DFT results

Compound  Space group  System  Method  Remark  Isotropic part of the ²⁹Si hyperfine tensor [MHz]  Axial component b of the ²⁹Si hyperfine tensor (A∥ = a + 2b) [MHz]
α-quartz silicon(IV) oxide  P3_221  Zn incorporated on the Si sublattice, charge -1, spin 1/2, about C2 symmetry, nucleus: Si with 4 O at 1.59 to 1.63 Å, 1.59 Å from the atom with the most spin, mean of 2 alike  PBEsol on HSE06 geometries  the isotropic part lacks core polarization  6.36  -0.66
c-elemental silicon  -  substitutional Se, charge +1, spin 1/2, about Td symmetry, nucleus: Si with 4 Si at 2.36 Å, 4.5 Å from the atom with the most spin, mean of 6 alike  DFT-HSE06  the isotropic part lacks core polarization  -4.37  0.08
4H-SiC  P63mc  B on Si's site next to interstitial O, 4H polytype, charge 0, spin 1/2, on the hexagonal site of Si, about C1 symmetry, nucleus: Si with 4 C at 1.87 to 1.89 Å, 4.52 Å from the atom with the most spin  DFT-HSE06  the isotropic part lacks core polarization  -10.3  -1.58
Si2N2O (disilicon dinitride oxide)  Cmc2_1  Cu incorporated on the Si sublattice, charge -1, spin 1, about C1 symmetry, nucleus: Si with 1 O at 1.59 Å and 3 N at 1.74 Å, 3.06 Å from the atom with the most spin  r²SCAN on HSE06 geometries  the isotropic part lacks core polarization  -5.82  -1.20